Computed values

Crystal  Space group  Method  Optimally tuned α$_{SR}$ [%]  Spread of the WF selected for tuning [Å²]
zinc-blende InP  F-43m  an optimally tuned hybrid (PBE-based)  22.0  3.92